DFT results

According to HSE06 on r²SCAN geometries, an In atom (bonded to 6 O at 2.06 to 2.49 Å) in low-density a-InGaZnO₄ model with ρ = 5.24 g·cm⁻³ (quenched structure 4, no defects) (remark: such values missed their lab check, which had only other elements; a learned potential made the glass) has a ¹¹⁵In quadrupolar coupling constant C_Q of 232 MHz.